First-principles data

Q: What does transition-state theory on optB88-vdW//r2SCAN+rVV10 give for MoO2Cl2 adsorbed on a full inhibitor layer of butylphosphonic acid (bound by BuPO3H2 + OH* → PC4H10O3* + H2O; 3.3 per nm²) on a-HfO<sub>2</sub> with an OH site density of 6.7 sites/nm² (surface cell area 1.19 nm²) (remark: not checked against measurements; one patch of a glass that a learned potential made; the reference layer relaxed to a lower form; with estimated vibrations)?
A: The Arrhenius activation energy of molecular desorption at 400 °C is 0.69 eV, the log10 of the molecular desorption rate constant in s⁻¹ at 250 °C is 11.1 and the log10 of the molecular desorption rate constant in s⁻¹ at 400 °C is 12.6.

Task: estimate the r2SCAN-D4//ωB97X-D3(BJ) result for the reactant complex of the gas-phase oxidative addition Rh(Me-amd)(CO) + HCl → RhH(Me-amd)Cl(CO) (singlet; Me-amd: N,N'-dimethylacetamidinate) (remark: not checked against measurements).
Answer: enthalpy minus the summed enthalpies of the isolated reactants, all at 298 K -74.0 kJ/mol

Q: What does LC-ωPBE-D3(BJ)/SMD//B3LYP-D4 give for the reaction of Br<sub>2</sub> with In(OH)<sub>2</sub>(AsH<sub>2</sub>)(H<sub>2</sub>O) in water to give AsH<sub>2</sub>Br and InBr(OH)<sub>2</sub>(H<sub>2</sub>O) (solutes in molecular (undissociated) form, 1 M in pure water, implicit solvation only) (remark: checked against only a few measurements)?
A: The free-energy change ΔG from reactants to products at 25 °C is -211.1 kJ/mol.

Task: estimate the ωB97X-D3(BJ) result for gaseous RuBr(CO)4 (name: bromotetracarbonylruthenium).
Answer: maximum C-Ru-C angle 166 °

Q: What does r2SCAN on r2SCAN+rVV10 geometries give for an N atom (bonded to 2 C and Zr, and to Ir of the surface; one of 2 alike) of intact adsorbed Zr(NMe2)4 on p(2×2)-O/Ir(111) (0.25 ML, fcc hollow) (surface coverage 0.98 nm⁻²)?
A: The Bader effective charge of nitrogen in the ground state is -1.12 e, the q<sub>Bader</sub>(N) with the core hole (hole charge included) is -1.14 e and the Bader electrons gained by the adsorbate upon core-hole creation (overestimates the charge transfer) is 0.65.

Task: estimate the r²SCAN result for diffusion of the Al self-interstitial along the Σ3 (112)[1-10] symmetric tilt grain boundary in CsCl-type IrAl (remark: not checked against measurements).
Answer: migration barrier along [1-10] 0.94 eV

Task: estimate the r²SCAN result for F on N's site next to P on N's site in wurtzite GaN in P63mc (charge 0).
Answer: Bader atomic charge at a single Ga site (distance to defect centre: 4.2 Å) 1.62 e, ⟨q<sub>Bader</sub>⟩ over 2 N atoms at 4.4 Å from the defect centre -1.61 e and Bader atomic charge at a single N site (distance to defect centre: 4.5 Å) -1.59 e

Task: estimate the PBE0-D3(BJ)//ωB97X-D3(BJ) result for gaseous Re(OH)2⁺ (triplet, cation of: dihydroxorhenium) (remark: the singlet is spin-contaminated, so the true gap is probably about twice this; a ground state's spin is unsure).
Answer: singlet–triplet splitting ΔE<sub>ST</sub> (singlet minus triplet, no ZPE) 0.23 eV

Q: What does transition-state theory on optB88-vdW//r2SCAN+rVV10 give for MoO2Cl2 adsorbed on a full inhibitor layer of aniline (bound by aniline + OH* → C6H6N* + H2O; 2.7 per nm²) on model native oxide of Mo: a-MoO<sub>3</sub>, 4.1 OH nm⁻² (surface cell area 1.46 nm²) (remark: not checked against measurements; one patch of a glass that a learned potential made; with estimated vibrations)?
A: The Arrhenius activation energy of molecular desorption at 400 °C is 0.89 eV, the log10 of the molecular desorption rate constant in s⁻¹ at 250 °C is 9.5, the log10 of the molecular desorption rate constant in s⁻¹ at 400 °C is 11.4 and the log10 of the molecular desorption rate constant in s⁻¹ at 550 °C is 12.6.

Task: estimate the r2SCAN+rVV10 result for Gd-doped monoclinic ZrO<sub>2</sub> (P21/c) with Gd on 12.5% of cation sites and charge-compensating vacancies on 3.12% of O sites (coherent with the (111) plane of the polar phase at +2% biaxial strain, in its own most stable orientation, one SQS supercell (Zr<sub>28</sub>Gd<sub>4</sub>O<sub>62</sub>)) (remark: not checked against measurements).
Answer: shortest pseudocubic lattice parameter 5.052 Å, intermediate edge length of the pseudocubic cell 5.180 Å and longest pseudocubic lattice parameter 5.367 Å

Task: estimate the RPBE on r2SCAN geometries result for Mo on Ti's site in TiN in Fm-3m (rich limits set by the pure elements or spontaneous vacancies, ignoring other compounds) (remark: not checked against measurements).
Answer: dissolution energy of Mo from bulk Mo (Ti-rich) 1.96 eV and dissolution energy of Mo from bulk Mo (N-rich) 0.19 eV

Q: What does r2SCAN+rVV10//rev-vdW-DF2 give for C<sub>2</sub>H<sub>2</sub>* dissociation to 2 CH* on Ru(0001) pre-covered with 3.9 O atoms/nm² (supercell area of 1.02 nm²) (remark: the same calculation in rev-vdW-DF2 missed its lab check on clean surfaces' barriers; any barrier to entering the layer is left out)?
A: The saddle-point energy with respect to the gaseous reactant is -1.94 eV.